Simulation summary

r2SCAN meta-GGA gives a near-interface Ga dangling bond with three N back-bonds at SiO2 on both polar faces of Al0.25Ga0.75N (0.6 Å into the Al0.25Ga0.75N from interface 1, the metal face, (0001), of Al0.25Ga0.75N against SiO2, total charge 0, reaction: among the atoms of Ga-H + NH3, a step that breaks Ga-H, Ga-O and N-H and forms Al-N, Al-H, Ga-O and H-H) (remark: one path at one site in one model; a more direct path may be much lower; the H2 is bound to the site; only H's modes are counted; not checked against measurements) a zero-point vibrational energy (ZPVE) correction to the forward barrier height, with H of -0.128 eV, a zero-point energy correction to the forward activation energy, with deuterium of -0.091 eV, a ΔZPE‡_rev (H) of -0.014 eV, a zero-point energy correction to the reverse barrier for deuterium of -0.010 eV, a ΔE_ZPE (reaction, H) of -0.114 eV and a ZPE correction to the reaction energy (D) of -0.081 eV.

r2SCAN meta-GGA predicts that an intact Ge-O bond near the GeO2/Ge interface on the (001) face (1.4 Å into the amorphous GeO2 from interface 1, total charge 0, reaction: among the atoms of Ge-O + H2O, a step that breaks Ge-O and O-H and forms Ge-O and O-H) (remark: one path at one site in one model; a more direct path may be much lower; more than one step, with one saddle converged; only H's modes are counted; not checked against measurements) has a zero-point vibrational energy (ZPVE) correction to the forward barrier height, with H of -0.145 eV, a zero-point energy correction to the forward activation energy, with deuterium of -0.102 eV, a ΔZPE‡_rev (H) of -0.134 eV, a zero-point energy correction to the reverse barrier for deuterium of -0.095 eV, a ΔE_ZPE (reaction, H) of -0.011 eV and a ZPE correction to the reaction energy (D) of -0.008 eV.

r2SCAN meta-GGA predicts that a normal Si-Si bond near the interface between SiO2 and Si0.75Ge0.25(001) strained to the Si lattice constant (1.5 Å into the Si0.75Ge0.25 from interface 1, total charge 0, reaction: Si-Si + HF → Si-F + H-Si) (remark: one path at one site in one model; only H's modes are counted; not checked against measurements) has a zero-point vibrational energy (ZPVE) correction to the forward barrier height, with H of -0.088 eV, a zero-point energy correction to the forward activation energy, with deuterium of -0.062 eV, a ΔZPE‡_rev (H) of -0.095 eV, a zero-point energy correction to the reverse barrier for deuterium of -0.067 eV, a ΔE_ZPE (reaction, H) of 0.007 eV and a ZPE correction to the reaction energy (D) of 0.005 eV.

r2SCAN+rVV10 gives an O vacancy near the a-Al2O3/SnO(001) interface (1.7 Å into the amorphous Al2O3 from interface 1, total charge +1, reaction: H in the O vacancy → the vacancy + H on a nearby anion) (remark: one path at one site in one model; the products have a lower arrangement; only H's modes are counted; not checked against measurements) a zero-point vibrational energy (ZPVE) correction to the forward barrier height, with H of -0.060 eV, a zero-point energy correction to the forward activation energy, with deuterium of -0.042 eV, a ΔZPE‡_rev (H) of -0.151 eV, a zero-point energy correction to the reverse barrier for deuterium of -0.107 eV, a ΔE_ZPE (reaction, H) of 0.091 eV and a ZPE correction to the reaction energy (D) of 0.064 eV.